Simulation summary

crystal & symmetry & case & functional & result \\
\hline
L12 TiCo3 & Pm-3m & +1.2% biaxial strain in the (110) plane & BLYP+SOC & electronic density of states near the Fermi level (within about 0.2 eV) 1.216 states/eV per atom; largest local magnetic moment (spin contribution) 1.066 Bohr magnetons; highest atom-resolved orbital moment m$_L$ in absolute value 0.058 Bohr magnetons \\
K$_2$TiRuC$_6$ & No. 225 & lattice parameters set to K$_2$TiRuO$_6$ values & r²SCAN & electronic density of states near the Fermi level (within about 0.2 eV) 0.410 states/eV per atom \\
GeSi$_3$ & No. 148 & - & MS-B86bl & electronic density of states near the Fermi level (within about 0.2 eV) 0.072 states/eV per atom \\
V$_2$Al & No. 63 & (010) plane strained biaxially by +3% & r²SCAN+D3(BJ)-ATM & electronic density of states near the Fermi level (within about 0.2 eV) 0.954 states/eV per atom; strain energy 14.14 meV per atom; average in-plane stress (tensile positive) 5.352 GPa \\
NbSiP & No. 129 & sheared by +1.5% between the [001] and [110] axes & AM05 & electronic density of states near the Fermi level (within about 0.2 eV) 0.204 states/eV per atom; strain energy 0.038 meV per atom; σ$_{shear}$ 0.415 GPa \\
SrPdSb & P63/mmc & - & r²SCAN+SOC & electronic density of states near the Fermi level (within about 0.2 eV) 0.746 states/eV per atom \\
PdAgC$_2$ & No. 194 & lattice parameters set to PdAgO$_2$ values & PBEsol & electronic density of states near the Fermi level (within about 0.2 eV) 0.864 states/eV per atom \\
Ca$_3$Fe$_2$O$_5$ & No. 71 & - & r²SCAN & electronic density of states near the Fermi level (within about 0.2 eV) 0.257 states/eV per atom; DOS spin polarization near E$_F$ -76.44 % \\
W$_2$IrPt & No. 139 & - & HSE06 & electronic density of states near the Fermi level (within about 0.2 eV) 0.474 states/eV per atom; average v$_F$ 6.331 10⁵ m/s \\
Au$_2$PdInSb & No. 156 & - & HSE06 & electronic density of states near the Fermi level (within about 0.2 eV) 0.329 states/eV per atom \\
NbMoPd & P4/nmm & -2% biaxial strain in the (001) plane & TM & electronic density of states near the Fermi level (within about 0.2 eV) 0.652 states/eV per atom; strain energy 13.40 meV per atom; average in-plane stress (tensile positive) -6.400 GPa \\
BaPd$_2$Si & No. 166 & lattice parameters set to BaPd$_2$Ga values & PBEsol & electronic density of states near the Fermi level (within about 0.2 eV) 0.599 states/eV per atom; average v$_F$ 5.473 10⁵ m/s; directionally averaged bare plasma frequency 5.617 eV; ab-plane unscreened plasma frequency 6.760 eV; ρ × λ (directional average) 11.70 10⁻¹⁶ Ω m²; ρλ perpendicular to the c-axis 8.178 10⁻¹⁶ Ω m² \\